Relaxed structures from a DFT study of the reaction SH* → S* + H* (decomposition of an adsorbed fragment; the group's H moves to a surface As atom that is three or more bonds from its site, and its S atom bonds to a surface Ga atom that is two bonds from its site) at a threefold atom at the trench's edge and the dimer atom that it bears (Ga-SH and As-H) on otherwise clean GaAs(001)-β2(2×4)

They can include metastable forms and reference structures, such as a clean host or a free molecule. Learned potentials proposed many of the starting structures, and made any amorphous part.

A slab (As56Ga44H26S), relaxed in r2SCAN+rVV10 with the first 56 atoms held:
127
Lattice="15.9741 0 0 0 15.9741 0 0 0 22.5" pbc="T T F"
H 0.833 0 6
H 3.16 0 6
H 7.154 0 6
H 8.82 0 6
H 11.147 0 6
H 15.141 0 6
H 3.16 3.994 6
H 4.827 3.994 6
H 7.154 3.994 6
H 11.147 3.994 6
H 12.814 3.994 6
H 15.141 3.994 6
H 0.833 7.987 6
H 3.16 7.987 6
H 7.154 7.987 6
H 8.82 7.987 6
H 11.147 7.987 6
H 15.141 7.987 6
H 3.16 11.981 6
H 4.827 11.981 6
H 7.154 11.981 6
H 11.147 11.981 6
H 12.814 11.981 6
H 15.141 11.981 6
As 1.997 0 6.994
As 5.99 0 6.994
As 9.984 0 6.994
As 13.977 0 6.994
As 1.997 3.994 6.994
As 5.99 3.994 6.994
As 9.984 3.994 6.994
As 13.977 3.994 6.994
As 1.997 7.987 6.994
As 5.99 7.987 6.994
As 9.984 7.987 6.994
As 13.977 7.987 6.994
As 1.997 11.981 6.994
As 5.99 11.981 6.994
As 9.984 11.981 6.994
As 13.977 11.981 6.994
Ga 1.997 1.997 8.406
Ga 5.99 1.997 8.406
Ga 9.984 1.997 8.406
Ga 13.977 1.997 8.406
Ga 1.997 5.99 8.406
Ga 5.99 5.99 8.406
Ga 9.984 5.99 8.406
Ga 13.977 5.99 8.406
Ga 1.997 9.984 8.406
Ga 5.99 9.984 8.406
Ga 9.984 9.984 8.406
Ga 13.977 9.984 8.406
Ga 1.997 13.977 8.406
Ga 5.99 13.977 8.406
Ga 9.984 13.977 8.406
Ga 13.977 13.977 8.406
As 4.013 2.004 9.808
As 11.974 1.966 9.76
As 0.047 2.078 9.76
As 8.003 2.083 9.808
As 8.002 5.904 9.803
As 4.014 5.979 9.811
As 4.013 9.999 9.807
As 8.005 10.048 9.811
As 11.974 9.951 9.757
As 0.048 10.063 9.759
As 8.004 13.894 9.807
As 4.015 13.968 9.811
As 12.048 5.992 9.915
As 15.955 5.953 9.9
As 15.958 13.941 9.894
As 12.047 13.98 9.901
Ga 8.057 0.002 11.07
Ga 4.065 7.991 11.149
Ga 8.074 7.965 11.084
Ga 4.077 0 11.161
Ga 12.335 0.073 11.224
Ga 15.783 0.104 11.159
Ga 12.312 8.074 11.247
Ga 15.764 8.094 11.164
Ga 12.178 3.878 11.293
Ga 4.088 3.988 11.283
Ga 12.212 11.88 11.26
Ga 15.916 11.912 11.343
Ga 4.099 11.982 11.288
Ga 8.056 11.971 11.344
Ga 15.9 3.921 11.353
Ga 8.065 4.002 11.355
As 1.94 8.004 12.448
As 10.141 7.969 12.424
As 10.15 15.966 12.416
As 1.949 0.014 12.453
As 6.089 -0.001 12.467
As 6.081 7.996 12.454
As 14.078 0.726 12.814
As 14.029 3.263 12.824
As 2.08 3.985 12.762
As 6.057 3.972 12.829
As 10.076 3.974 12.755
As 14.07 8.736 12.827
As 14.038 11.273 12.808
As 2.088 11.983 12.761
As 6.065 11.984 12.842
As 10.093 11.98 12.767
Ga 9.491 1.842 13.802
Ga 2.682 1.85 13.826
Ga 2.634 6.14 13.8
Ga 2.671 9.845 13.817
Ga 9.512 9.841 13.791
Ga 2.673 14.132 13.804
Ga 9.47 14.121 13.802
Ga 10.149 6.11 14.013
Ga 5.939 6.165 14.036
Ga 6.082 1.783 14.115
Ga 6.059 9.788 14.093
Ga 6.079 14.182 14.106
S 12.04 6.213 15.203
As 8.057 6.824 15.2
H 12.017 4.91 15.532
As 4.135 1.246 15.617
As 8.043 1.252 15.608
As 4.09 6.732 15.604
As 4.125 9.242 15.609
As 8.037 9.277 15.596
As 4.127 14.713 15.603
As 8.033 14.716 15.611
H 8.059 6.366 16.639

A slab (As56Ga44H26S), relaxed in r2SCAN+rVV10 with the first 56 atoms held:
127
Lattice="15.9741 0 0 0 15.9741 0 0 0 22.5" pbc="T T F"
H 0.833 0 6
H 3.16 0 6
H 7.154 0 6
H 8.82 0 6
H 11.147 0 6
H 15.141 0 6
H 3.16 3.994 6
H 4.827 3.994 6
H 7.154 3.994 6
H 11.147 3.994 6
H 12.814 3.994 6
H 15.141 3.994 6
H 0.833 7.987 6
H 3.16 7.987 6
H 7.154 7.987 6
H 8.82 7.987 6
H 11.147 7.987 6
H 15.141 7.987 6
H 3.16 11.981 6
H 4.827 11.981 6
H 7.154 11.981 6
H 11.147 11.981 6
H 12.814 11.981 6
H 15.141 11.981 6
As 1.997 0 6.994
As 5.99 0 6.994
As 9.984 0 6.994
As 13.977 0 6.994
As 1.997 3.994 6.994
As 5.99 3.994 6.994
As 9.984 3.994 6.994
As 13.977 3.994 6.994
As 1.997 7.987 6.994
As 5.99 7.987 6.994
As 9.984 7.987 6.994
As 13.977 7.987 6.994
As 1.997 11.981 6.994
As 5.99 11.981 6.994
As 9.984 11.981 6.994
As 13.977 11.981 6.994
Ga 1.997 1.997 8.406
Ga 5.99 1.997 8.406
Ga 9.984 1.997 8.406
Ga 13.977 1.997 8.406
Ga 1.997 5.99 8.406
Ga 5.99 5.99 8.406
Ga 9.984 5.99 8.406
Ga 13.977 5.99 8.406
Ga 1.997 9.984 8.406
Ga 5.99 9.984 8.406
Ga 9.984 9.984 8.406
Ga 13.977 9.984 8.406
Ga 1.997 13.977 8.406
Ga 5.99 13.977 8.406
Ga 9.984 13.977 8.406
Ga 13.977 13.977 8.406
As 4.015 1.999 9.805
As 11.975 1.973 9.766
As 0.048 2.069 9.756
As 8.023 2.105 9.84
As 7.987 5.874 9.778
As 4.009 5.981 9.811
As 4.008 9.997 9.808
As 11.974 9.992 9.757
As 0.05 10.078 9.753
As 7.988 10.097 9.783
As 8.022 13.865 9.842
As 4.016 13.967 9.811
As 15.958 5.915 9.89
As 12.047 5.95 9.897
As 15.958 13.944 9.897
As 12.05 13.979 9.911
Ga 7.912 7.981 10.946
Ga 15.934 8.061 11.089
Ga 8.087 15.972 11.069
Ga 12.324 0.078 11.23
Ga 15.792 0.106 11.171
Ga 4.042 7.992 11.154
Ga 12.029 8.039 11.168
Ga 4.098 15.971 11.162
Ga 12.167 3.865 11.336
Ga 4.118 3.984 11.275
Ga 12.106 11.901 11.332
Ga 4.133 11.983 11.292
Ga 15.925 3.891 11.369
Ga 8.131 4.043 11.423
Ga 8.13 11.931 11.437
Ga 15.953 11.923 11.353
As 9.892 8.002 12.255
As 10.167 0.005 12.438
As 14.006 8.834 12.441
As 1.965 0.012 12.453
As 1.946 8.01 12.504
As 6.034 7.996 12.457
As 6.112 15.967 12.461
As 14.082 0.719 12.819
As 14.051 3.258 12.833
As 2.107 3.971 12.756
As 6.074 3.967 12.836
As 14.04 11.299 12.812
As 2.111 11.992 12.761
As 10.158 4.094 12.898
As 10.137 11.821 12.932
As 6.082 11.968 12.857
Ga 2.704 1.839 13.834
Ga 9.544 1.881 13.835
Ga 2.622 6.11 13.827
Ga 2.692 14.141 13.816
Ga 9.554 14.066 13.796
H 14.056 8.327 13.858
Ga 2.676 9.874 13.853
Ga 5.904 6.154 14.033
Ga 6.107 1.772 14.113
Ga 10.14 6.417 14.066
Ga 6.094 9.777 14.118
Ga 6.11 14.173 14.099
Ga 9.953 9.452 14.194
As 7.968 6.827 15.227
S 11.475 7.921 15.167
As 4.16 1.242 15.622
As 8.064 1.238 15.608
As 4.062 6.727 15.618
As 4.116 9.242 15.623
As 7.974 9.265 15.647
As 4.158 14.707 15.606
As 8.075 14.701 15.583
H 7.996 6.288 16.636

A slab (As56Ga44H26S), relaxed in r2SCAN+rVV10 with the first 56 atoms held:
127
Lattice="15.9741 0 0 0 15.9741 0 0 0 22.5" pbc="T T F"
H 0.833 0 6
H 3.16 0 6
H 7.154 0 6
H 8.82 0 6
H 11.147 0 6
H 15.141 0 6
H 3.16 3.994 6
H 4.827 3.994 6
H 7.154 3.994 6
H 11.147 3.994 6
H 12.814 3.994 6
H 15.141 3.994 6
H 0.833 7.987 6
H 3.16 7.987 6
H 7.154 7.987 6
H 8.82 7.987 6
H 11.147 7.987 6
H 15.141 7.987 6
H 3.16 11.981 6
H 4.827 11.981 6
H 7.154 11.981 6
H 11.147 11.981 6
H 12.814 11.981 6
H 15.141 11.981 6
As 1.997 0 6.994
As 5.99 0 6.994
As 9.984 0 6.994
As 13.977 0 6.994
As 1.997 3.994 6.994
As 5.99 3.994 6.994
As 9.984 3.994 6.994
As 13.977 3.994 6.994
As 1.997 7.987 6.994
As 5.99 7.987 6.994
As 9.984 7.987 6.994
As 13.977 7.987 6.994
As 1.997 11.981 6.994
As 5.99 11.981 6.994
As 9.984 11.981 6.994
As 13.977 11.981 6.994
Ga 1.997 1.997 8.406
Ga 5.99 1.997 8.406
Ga 9.984 1.997 8.406
Ga 13.977 1.997 8.406
Ga 1.997 5.99 8.406
Ga 5.99 5.99 8.406
Ga 9.984 5.99 8.406
Ga 13.977 5.99 8.406
Ga 1.997 9.984 8.406
Ga 5.99 9.984 8.406
Ga 9.984 9.984 8.406
Ga 13.977 9.984 8.406
Ga 1.997 13.977 8.406
Ga 5.99 13.977 8.406
Ga 9.984 13.977 8.406
Ga 13.977 13.977 8.406
As 0.046 10.064 9.75
As 4.013 1.997 9.81
As 11.97 1.963 9.769
As 0.054 2.054 9.759
As 8.022 2.101 9.846
As 7.988 5.882 9.783
As 4.011 5.982 9.81
As 4.01 9.998 9.801
As 11.977 9.969 9.757
As 7.987 10.091 9.783
As 8.021 13.858 9.842
As 4.015 13.964 9.809
As 12.047 6.029 9.901
As 15.96 5.979 9.886
As 15.957 13.923 9.897
As 12.049 13.955 9.909
Ga 7.951 7.985 10.973
Ga 8.08 15.962 11.067
Ga 12.286 0.047 11.222
Ga 15.833 0.073 11.162
Ga 11.953 3.932 11.245
Ga 4.04 7.996 11.151
Ga 15.727 8.114 11.17
Ga 4.102 15.964 11.16
Ga 0.168 3.948 11.283
Ga 4.135 3.988 11.271
Ga 12.226 8.101 11.277
Ga 12.151 11.864 11.337
Ga 4.124 11.976 11.29
Ga 8.112 4.048 11.421
Ga 8.133 11.92 11.439
Ga 15.908 11.892 11.359
As 9.97 8.016 12.228
As 14.053 3.157 12.426
As 1.909 8.02 12.431
As 6.039 7.999 12.45
As 10.155 15.956 12.449
As 1.974 15.968 12.465
As 6.11 15.962 12.468
As 2.098 11.975 12.748
As 14.081 0.68 12.8
As 2.15 3.984 12.801
As 6.069 3.972 12.848
As 14.03 8.71 12.835
As 14.037 11.253 12.827
As 6.076 11.963 12.848
As 10.118 4.106 12.938
As 10.143 11.809 12.921
Ga 2.708 1.818 13.843
Ga 9.538 1.861 13.833
Ga 2.606 6.188 13.809
Ga 2.652 9.842 13.826
Ga 9.55 14.031 13.805
Ga 2.694 14.101 13.815
H 14.025 3.618 13.865
Ga 5.886 6.17 14.038
Ga 6.107 1.769 14.114
Ga 10.126 6.485 14.08
Ga 6.074 9.777 14.117
Ga 6.109 14.157 14.098
Ga 9.941 9.458 14.186
As 7.946 6.841 15.23
S 11.433 7.948 15.235
As 4.163 1.231 15.629
As 8.063 1.229 15.608
As 4.041 6.736 15.622
As 4.091 9.245 15.611
As 7.958 9.28 15.635
As 4.155 14.697 15.602
As 8.07 14.692 15.582
H 7.993 6.306 16.641

A slab (As56Ga44H26S), relaxed in r2SCAN+rVV10 with the first 56 atoms held:
127
Lattice="15.9741 0 0 0 15.9741 0 0 0 22.5" pbc="T T F"
H 0.833 0 6
H 3.16 0 6
H 7.154 0 6
H 8.82 0 6
H 11.147 0 6
H 15.141 0 6
H 3.16 3.994 6
H 4.827 3.994 6
H 7.154 3.994 6
H 11.147 3.994 6
H 12.814 3.994 6
H 15.141 3.994 6
H 0.833 7.987 6
H 3.16 7.987 6
H 7.154 7.987 6
H 8.82 7.987 6
H 11.147 7.987 6
H 15.141 7.987 6
H 3.16 11.981 6
H 4.827 11.981 6
H 7.154 11.981 6
H 11.147 11.981 6
H 12.814 11.981 6
H 15.141 11.981 6
As 1.997 0 6.994
As 5.99 0 6.994
As 9.984 0 6.994
As 13.977 0 6.994
As 1.997 3.994 6.994
As 5.99 3.994 6.994
As 9.984 3.994 6.994
As 13.977 3.994 6.994
As 1.997 7.987 6.994
As 5.99 7.987 6.994
As 9.984 7.987 6.994
As 13.977 7.987 6.994
As 1.997 11.981 6.994
As 5.99 11.981 6.994
As 9.984 11.981 6.994
As 13.977 11.981 6.994
Ga 1.997 1.997 8.406
Ga 5.99 1.997 8.406
Ga 9.984 1.997 8.406
Ga 13.977 1.997 8.406
Ga 1.997 5.99 8.406
Ga 5.99 5.99 8.406
Ga 9.984 5.99 8.406
Ga 13.977 5.99 8.406
Ga 1.997 9.984 8.406
Ga 5.99 9.984 8.406
Ga 9.984 9.984 8.406
Ga 13.977 9.984 8.406
Ga 1.997 13.977 8.406
Ga 5.99 13.977 8.406
Ga 9.984 13.977 8.406
Ga 13.977 13.977 8.406
As 4.004 1.984 9.793
As 11.965 1.974 9.772
As 0.053 2.06 9.765
As 8.012 2.08 9.794
As 8.009 5.923 9.813
As 4.02 5.998 9.823
As 11.962 9.916 9.78
As 0.05 10.047 9.77
As 4.012 9.977 9.809
As 8.007 10.081 9.779
As 8.005 13.908 9.793
As 4.007 13.963 9.797
As 12.033 6.03 9.93
As 15.961 5.978 9.901
As 15.958 13.914 9.902
As 12.053 13.975 9.888
Ga 8.057 0.005 11.059
Ga 8.099 8.029 11.066
Ga 4.082 15.959 11.149
Ga 12.282 0.057 11.221
Ga 15.827 0.072 11.16
Ga 4.116 3.971 11.241
Ga 4.127 7.998 11.208
Ga 15.785 8.102 11.218
Ga 12.2 11.873 11.246
Ga 0.161 3.95 11.307
Ga 11.9 3.934 11.275
Ga 8.07 3.981 11.341
Ga 4.094 11.975 11.261
Ga 8.06 11.99 11.318
Ga 12.198 8.072 11.369
Ga 15.932 11.881 11.376
As 14.027 3.158 12.438
As 10.137 15.967 12.427
As 1.985 7.966 12.509
As 6.167 8.045 12.487
As 1.963 15.95 12.462
As 6.089 15.964 12.453
As 10.006 7.886 12.599
As 10.113 11.983 12.702
As 14.073 0.678 12.8
As 6.049 3.943 12.759
As 2.163 3.984 12.811
As 14.022 11.27 12.815
As 2.118 11.927 12.789
As 6.053 12.007 12.779
As 9.986 4.055 12.908
As 14.057 8.732 12.855
Ga 2.703 1.81 13.826
Ga 9.457 1.849 13.79
Ga 2.867 6.138 13.824
Ga 9.509 9.891 13.83
Ga 2.692 14.083 13.813
Ga 9.483 14.084 13.78
H 14.018 3.601 13.882
Ga 2.788 9.793 13.86
Ga 6.429 6.12 13.97
Ga 6.089 1.788 14.074
Ga 6.172 9.885 14.116
Ga 6.087 14.16 14.07
Ga 8.982 6.128 14.154
As 4.467 6.66 15.534
As 4.157 1.233 15.608
As 8.026 1.222 15.588
As 4.29 9.166 15.618
As 4.15 14.699 15.592
As 8.031 14.68 15.578
As 8.083 10.179 15.687
S 9.879 6.778 16.133
As 7.995 7.874 16.673
H 8.599 8.409 17.967
